harmonic transition-state theory on r2SCAN+rVV10//rev-vdW-DF2 run on the reaction SiI2CH3* → CH3* + SiI2* on Si-terminated TiSi(210) (axes b < c < a) (remark: the same calculation in rev-vdW-DF2 missed its lab check on barriers; further bonds break past the saddle) finished: log10 of the forward rate constant in s⁻¹ at 200 °C = -8.1, log10 of the forward rate constant in s⁻¹ at 300 °C = -4.4, log10 of the forward rate constant in s⁻¹ at 400 °C = -1.8
HSE06 + transition-state theory with r2SCAN prefactors run on H_i defect in amorphous In-Ga-Zn oxide, cation ratio In:Ga:Zn = 1:1:2, independent structural model 5 with 162 atoms (remark: a learned potential made the glass; the activation energy is too high, to judge by measurements) finished: log10 of the defect diffusivity in cm²/s, charge +1, 100 °C = -18.9, log10 of the defect diffusivity in cm²/s, charge +1, 200 °C = -15.2, log10 of the defect diffusivity in cm²/s, charge +1, 300 °C = -12.8, log10 of the defect diffusivity in cm²/s, charge +1, 400 °C = -11.1